Simulation summary

## tungsten on the Al sublattice at the Σ3 (112)[1$\bar{1}$0] symmetric tilt grain boundary in NiAl with the CsCl structure, 1.24 solute atoms per nm²
RPBE results
remark: not checked against measurements
ΔE$_{seg}$, most stable site, referenced to the like site in bulk NiAl (negative for binding): -0.11 eV